DFT results

## Ru(0001) with a quarter monolayer of atomic oxygen adsorbed at hcp hollows in a (2×2) arrangement, surface Ru atom (bonded to 9 Ru, and to C of the adsorbate; 1.2 Å below the adsorbate-free surface's top heavy atom; one of 2 alike) beside reacted InMe3 (split into CH3In (on Ru) and 2 × CH3 (on Ru)), at a coverage of 0.99/nm²
r2SCAN ΔSCF on r2SCAN+rVV10 geometries results
remark: its lab check passed, but had no case like this; other products may be lower
binding energy E_b of the ruthenium 3d5/2 level with respect to the Fermi energy after calibration to one experimental line: 279.63 eV
Ru 3d5/2 chemical shift referenced to the substrate's own Ru 3d5/2 line: -0.36 eV
initial-state Ru 3d5/2 chemical shift referenced to the substrate signal: -0.32 eV
ΔBE_final(Ru 3d5/2) vs. substrate peak: -0.04 eV